Computed values

AM05 gives NbV4Ir (F-43m) a calculated band gap of 0.00 eV.
HSE06 predicts that ZrNi2Si2 (I4/mmm) has a calculated band gap of 0.00 eV.
HSE06 gives monoclinic Cs2BaCd2Se4 (C2/m, No. 12) (on the lattice of Cs2BaCd2Te4) a calculated band gap of 2.29 eV.
LDA predicts that hexagonal Y2TiPd6 (P6/mmm, No. 191) (on the lattice of Y2TiCu6) has a calculated band gap of 0.00 eV.